DFT results

| compound | space group | system | theory | remark | formation energy with Fermi level in mid gap [eV] |
|---|---|---|---|---|---|
| alpha-gallium nitride | - | Ru_Ga, in the growth regime where the defect forms most readily | r2SCAN with HSE06 band edges | further charges may be stable | 4.35 |
| monoclinic potassium tetrathionate | No. 9 | F_O, under growth conditions most conducive to the defect, on the 4a site at (0.12, 0.06, 0.44) | r2SCAN with HSE06 band edges | - | 1.41 |